Simulation summary

* Sn substituting for Si at the (112)[1-10] symmetric tilt grain boundary in C11b WSi2, substituting on the most open Si site, one solute atom per 0.82 nm²: r²SCAN (remark: not checked against measurements) E_seg vs. substitutional solute in bulk WSi2 (E_seg < 0: segregation favored) -0.71 eV
* Al substituting for Si at the coincidence interface of tetragonal WSi2(110) with Ti-terminated TiN(111), substituting on the most open Si site, one solute atom per 0.71 nm², matched at 4:9 surface cells, rotated by 0.2°, TiN strained by 1.2% and 0.4%: r²SCAN (remark: not checked against measurements; an idealized interface, with no sites tried inside the TiN) E_seg vs. substitutional solute in bulk WSi2 (E_seg < 0: segregation favored) 0.14 eV